Computed values

| formula | case | method | remark | result |
|---|---|---|---|---|
| AlMe2Cl adsorbed on hydroxylated hexagonal La2O3(0001), with 10.0 OH per nm² | molecular adsorption, coverage 0.83 nm⁻² | ωB97M-V//r2SCAN+rVV10 | not checked against measurements; one of several forms of this termination; counts from the monomer, though the vapour can be largely dimers; the surface is metastable, as it has a lower form | adsorbate binding energy E_b (more negative = stronger binding) -2.80 eV |
| SiF2I2 adsorbed on Co/Si-terminated CoSi(100) | - | r2SCAN+rVV10//rev-vdW-DF2 | the same calculation in rev-vdW-DF2 missed its lab check; the slab's lower magnetic state isn't used | adsorption energy ΔE_ads (exothermic negative) -1.40 eV; ΔE_form (ref. HF(g), SiH4(g), HI(g), H2(g)) -5.39 eV |
| surface-bound AlH2(acac) on Ru(0001) | acac: acetylacetonate | RPBE//rev-vdW-DF2 | the same calculation in rev-vdW-DF2 missed its lab check | adsorption energy ΔE_ads (exothermic negative) -2.16 eV; E_f (vs. Al(s), CH4(g), H2O(g), H2(g)) 3.02 eV |
| WCl6 adsorbate on a fluorinated m-HfO2(-111) slab, 18.3 F atoms/nm² | molecular adsorption, coverage 0.76 nm⁻² | r2SCAN+rVV10 | not checked against measurements; the surface is metastable, as it has a lower form | adsorbate binding energy E_b (more negative = stronger binding) -0.53 eV |
| AlHF2 adsorbed on Mo(110) | - | rev-vdW-DF2 | this method missed its lab check; a bond is so stretched that an adsorbate may be little more than its pieces | adsorption energy ΔE_ads (exothermic negative) -2.43 eV; energy of formation from Al(s), HF(g) and H2(g) -4.64 eV |
| atomic O adsorbed on α-quartz SiO2(10-10) with 7.6 vicinal silanols per nm² | surface coverage 0.76 /nm² | RPBE-D3//r2SCAN+rVV10 | the same calculation in r2SCAN+rVV10 missed its lab check; at best metastable, as a reacted form is lower in r2SCAN+rVV10; a bond of the surface opens | adsorbate binding energy E_b (more negative = stronger binding) -1.09 eV; adsorption energy per half O2 molecule consumed, free O2 as reference 1.81 eV |
| HBr adsorbate on TiN(111) with a mixed O/O-H termination (2:1) that completely fills the next-layer N sites | molecular adsorption, coverage 1.08 nm⁻² | rev-vdW-DF2 | not checked against measurements; an idealized termination; at best metastable, as a reacted form is lower in r2SCAN+rVV10 | adsorbate binding energy E_b (more negative = stronger binding) -0.26 eV |
| In(NMe2)3 adsorbed on bare amorphous InGaZnO4 | molecular adsorption, coverage 0.86 nm⁻² | HSE06-D3//r2SCAN+rVV10 | not checked against measurements; one small patch, and a learned potential made the glass; counts from the monomer, though the vapour can be largely dimers | adsorbate binding energy E_b (more negative = stronger binding) -4.52 eV |
| Al(CH3CH(CH2)CH3)2Cl(ads) on RuAl(100) (Al termination) | - | r2SCAN+rVV10//rev-vdW-DF2 | the same calculation in rev-vdW-DF2 missed its lab check | adsorption energy ΔE_ads (exothermic negative) -2.17 eV; E_f (vs. Al(s), CH4(g), HCl(g), H2(g)) 2.45 eV |
| AlMe2Cl adsorbed on hydroxylated α-Al2O3(1-102), with 4.1 terminal OH and 4.1 bridging OH per nm² | molecular adsorption, coverage 0.82 nm⁻² | HSE06-D3//r2SCAN+rVV10 | not checked against measurements; counts from the monomer, though the vapour can be largely dimers | adsorbate binding energy E_b (more negative = stronger binding) -2.53 eV |
| CH2CHOH adsorbate on Ni(111) | - | r2SCAN+rVV10//rev-vdW-DF2 | the same calculation in rev-vdW-DF2 missed its lab check | adsorption energy ΔE_ads (exothermic negative) -1.24 eV; energy of formation from CH4(g), H2O(g) and H2(g) 2.04 eV |
| atomic Cl adsorbed on GaN(0001), with three Cl for every four top Ga atoms | surface coverage 0.95 /nm² | RPBE-D3//r2SCAN+rVV10 | not checked against measurements; the slab has an unscreened polarization field; at best metastable, as a reacted form is lower in r2SCAN+rVV10 | adsorbate binding energy E_b (more negative = stronger binding) -0.86 eV; adsorption energy per half Cl2 molecule consumed, free Cl2 as reference 0.44 eV |